First-principles data

When orthorhombic La<sub>3</sub>InSe<sub>2</sub> (Immm, orthorhombic) is calculated with r2SCAN+rVV10, the principal component of the electric field gradient at the indium site is 11.8 ×10²¹ V/m², the η<sub>Q</sub>(In) is 0.65, the In quadrupolar coupling magnitude is 220 MHz, the max. NQR freq. (In) is 35.3 MHz, the principal component of the electric field gradient at the selenium site is -0.93 ×10²¹ V/m² and the η<sub>Q</sub>(Se) is 0.84.
When rhombohedral La<sub>2</sub>MgIrO<sub>6</sub> (R-3, rhombohedral) is calculated with DFT (r2SCAN), the N_5d(E<sub>F</sub>) of La in states/(eV·La atom) is 0.029, the N_4f(E<sub>F</sub>) of La in states/(eV·La atom) is 0.013, the N_5d(E<sub>F</sub>) of Ir in states/(eV·Ir atom) is 0.97 and the N_2p(E<sub>F</sub>) of O in states/(eV·O atom) is 0.098.
We ran DFT (r2SCAN) on orthorhombic Ca<sub>7</sub>RuN<sub>6</sub> (Pbcn, orthorhombic) and found that its conduction-band density-of-states effective mass is 6.8 m_0, its effective density of states for electrons at room temperature is 4.4e+20 cm^-3, its energy separation between the two lowest conduction bands is 0.00 eV, its effective mass of a hole (m*<sub>h</sub>) is 1.7 m_0, its DOS effective mass m*<sub>DOS</sub> (holes) is 2.9 m_0 and its effective density of states in the valence band at room temperature is 1.2e+20 cm^-3.
We ran DFT (r2SCAN) on Hf2Ru12P7 (P-6) and found that its average volume per atom is 13.8 Å³/atom.